| crystal | system | method | remark | log10 of the rate in s⁻¹ at which a free site reacts over the barrier with the gas at 1 Torr, 25 °C | log10 of the rate in s⁻¹ at which a free site reacts over the barrier with the gas at 1 Torr, 250 °C | log10 of the rate in s⁻¹ at which a free site reacts over the barrier with the gas at 1 Torr, 600 °C |
|---|---|---|---|---|---|---|
| α-quartz SiO₂ (0001), 9.7 F/nm² | etch step (*O)2SiF2 + Cl(g) → (*O)SiClF2 + *O• (Cl• breaking the Si-O back bond, from the Si side), 1.44 nm² cell | transition-state theory on rev-vdW-DF2//r²SCAN+rVV10 | r2SCAN+rVV10 missed its lab check on barriers; semilocal DFT tends to lower or remove radicals' barriers; without the halogen atom's spin-orbit coupling | -13.6 | -5.8 | -1.6 |